- non-crystalline In-Ga oxide of metal composition In:Ga = 1:5, O atom (bonded to 3 Ga; 2.65 Å from the defect) at an O vacancy (charge 0; the missing O was bonded to 3 Ga; nearest metals Ga at 1.5 Å, Ga at 1.8 Å, Ga at 2.1 Å, Ga at 3.2 Å and Ga at 3.5 Å): LAK on r²SCAN geometries (remark: such values missed their lab check; a learned potential made the glass) oxygen-17 quadrupolar coupling C_Q 6.37 MHz
- amorphous InGaZnO4 of low density (5.53 g/cm³), O atom (bonded to 3 In and 1 Zn; 2.61 Å from the defect) at an O vacancy (charge 0; the missing O was bonded to 2 In and 1 Ga; nearest metals In at 1.5 Å, Ga at 1.7 Å, In at 2.5 Å, Zn at 3.2 Å and In at 3.5 Å): HSE06 on r²SCAN geometries (remark: such values missed their lab check; a learned potential made the glass; the sign means little, as η is near 1) oxygen-17 quadrupolar coupling C_Q 3.24 MHz
- amorphous multicomponent oxide with In, Ga and Zn cations in a mole ratio of 4:2:3, O atom (bonded to 3 In and 1 Ga; 3.40 Å from the defect) at an O vacancy holding one H (charge -1; as H on metal; the missing O was bonded to 1 In, 1 Ga and 2 Zn; nearest metals In at 1.4 Å, In at 2.1 Å, In at 2.1 Å, Zn at 3.0 Å and Ga at 3.4 Å): r2SCAN meta-GGA (remark: such values missed their lab check; a learned potential made the glass; metals trap two of the electrons, and in HSE06 such forms are almost never as stable as charge +1; the sign means little, as η is near 1) oxygen-17 quadrupolar coupling C_Q -1.45 MHz, EFG tensor asymmetry 0.90
- non-crystalline In-Zn oxide of metal composition In:Zn = 1:1, O atom (bonded to 3 In and 1 Zn; 3.63 Å from the defect) at an O vacancy holding two H (charge +2; as one H on metal and a hydroxyl; the missing O was bonded to 2 In and 1 Zn; nearest metals Zn at 1.9 Å, In at 2.0 Å, In at 2.3 Å, In at 3.2 Å and In at 3.4 Å): LAK on r²SCAN geometries (remark: such values missed their lab check; a learned potential made the glass) oxygen-17 quadrupolar coupling C_Q 1.60 MHz